First-principles data

cubic CsCuMoS4 (F-43m) | r2SCAN | formation energy: -0.7 eV/atom
MgCdZn2O4 (Pmm2) | r2SCAN (remark: doubtful: it includes the strain energy of another functional's geometry) | formation energy: -1.8 eV/atom
hexagonal CoCu (P-6m2) | PBEsol | formation energy: 0.2 eV/atom
monoclinic PtPdTeSe3 (Pc) | r2SCAN (remark: doubtful: it includes the strain energy of another functional's geometry) | formation energy: -0.3 eV/atom
Zn2PbGeO6 (R3) | PBEsol | formation energy: -1.4 eV/atom
In2PAs (R3m) | PW91 (remark: doubtful: it includes the strain energy of another functional's geometry) | formation energy: -0.2 eV/atom
hexagonal MoRuSi (P-62m) | PBEsol | formation energy: -0.4 eV/atom
Ga3In2Sb5 (R3m) | vdW-DF2 | formation energy: -0.1 eV/atom